First-principles data

Calculations on a Ga atom (bonded to 4 O; 2.77 Å from the defect) at interstitial H (charge +1; as a hydroxyl; nearest metals In at 2.5 Å, In at 2.7 Å, In at 2.7 Å, Ga at 2.7 Å and Ga at 2.8 Å) in InGaZnO4 with an amorphous structure with LAK on r2SCAN geometries (remark: such values missed their lab check; a learned potential made the glass) yield a ⁷¹Ga NMR quadrupolar coupling parameter C_Q of -11.6 MHz. With r2SCAN meta-GGA, we obtain for a Ga atom (bonded to 5 O; 2.40 Å from the defect) at an O vacancy holding one H (charge +1; as H on metal; the missing O was bonded to 3 Ga; nearest metals Ga at 1.8 Å, Ga at 1.9 Å, Ga at 2.4 Å, Ga at 3.3 Å and Ga at 3.6 Å) in Ga2O3 with an amorphous structure (remark: such values missed their lab check; a learned potential made the glass) a ⁷¹Ga NMR quadrupolar coupling parameter C_Q of 6.8 MHz and a quadrupolar asymmetry of 0.75. With HSE06 on r2SCAN geometries, we obtain for a Ga atom (bonded to 4 O; to 5 O without the defect; 3.24 Å from the defect) at an O vacancy (charge +2; the missing O was bonded to 1 In, 1 Ga and 2 Zn; nearest metals Zn at 1.8 Å, In at 2.1 Å, Zn at 2.5 Å, Ga at 2.7 Å and Zn at 3.1 Å) in amorphous In-Ga-Zn oxide (In:Ga:Zn = 2:1:3) (remark: such values missed their lab check; a learned potential made the glass; includes a lasting rearrangement of the glass) a ⁷¹Ga NMR quadrupolar coupling parameter C_Q of 20.4 MHz. Calculations on a Ga atom (bonded to 4 O at 1.83 to 1.89 Å) in amorphous indium gallium oxide with an atomic In:Ga ratio of 1:1 (quenched, defect-free, sample ID 4) with HSE06 on r2SCAN geometries (remark: such values missed their lab check; a learned potential made the glass) yield a ⁷¹Ga NMR quadrupolar coupling parameter C_Q of -20.0 MHz. Calculations on a Ga atom (bonded to 4 O at 1.83 to 1.87 Å) (the lower in coupling of 2 such) in amorphous gallium zinc oxide with an atomic Ga:Zn ratio of 1:1 (quenched, defect-free, sample ID 2) with LAK on r2SCAN geometries (remark: such values missed their lab check; a learned potential made the glass) yield a ⁷¹Ga NMR quadrupolar coupling parameter C_Q of -13.5 MHz. Calculations on a Ga atom (bonded to 4 O and 1 H; to 5 O without the defect; 1.87 Å from the defect) at an O vacancy holding one H (charge +1; as H on metal; the missing O was bonded to 3 Ga; nearest metals Ga at 1.8 Å, Ga at 2.0 Å, Ga at 2.3 Å, Ga at 3.3 Å and Zn at 3.4 Å) in amorphous gallium zinc oxide with an atomic Ga:Zn ratio of 2:1 with r2SCAN meta-GGA (remark: such values missed their lab check; a learned potential made the glass) yield a ⁷¹Ga NMR quadrupolar coupling parameter C_Q of 23.1 MHz and a quadrupolar asymmetry of 0.62. Calculations on a Ga atom (bonded to 4 O at 1.82 to 1.91 Å) in amorphous InGaZnO_x (In/Ga/Zn molar ratio 2/2/1) (quenched, defect-free, sample ID 8) with LAK on r2SCAN geometries (remark: such values missed their lab check; a learned potential made the glass) yield a ⁷¹Ga NMR quadrupolar coupling parameter C_Q of -18.8 MHz. Calculations on a Ga atom (bonded to 5 O at 1.85 to 2.10 Å) in amorphous InGaZnO_x (In/Ga/Zn molar ratio 1/3/2) (quenched, defect-free, sample ID 4) with HSE06 on r2SCAN geometries (remark: such values missed their lab check; a learned potential made the glass) yield a ⁷¹Ga NMR quadrupolar coupling parameter C_Q of -17.5 MHz.